{"compound": "short-circuited metal-ferroelectric-metal stack of orthorhombic Pca2_1 ZrO2(001) with VO2-terminated SrVO3(001) on both sides", "system": "8 cation planes thick, cubic perovskite SrVO3 strained to fit the film, abrupt single-domain model, polarization counted from cubic fluorite, at the interface that the polarization points toward", "method": "r²SCAN+rVV10", "remark": "not checked against measurements; the electrode is strained by up to 6.3%; an electrode reconstructed", "areal density of contacts from the film's Zr to the electrode's V [per nm²]": 30.0, "shortest length of contacts from the film's Zr to the electrode's V [Å]": 2.99, "mean length of contacts from the film's Zr to the electrode's V [Å]": 3.29, "areal density of contacts from the film's Zr to the electrode's Sr [per nm²]": 7.5, "shortest length of contacts from the film's Zr to the electrode's Sr [Å]": 4.13, "mean length of contacts from the film's Zr to the electrode's Sr [Å]": 4.13}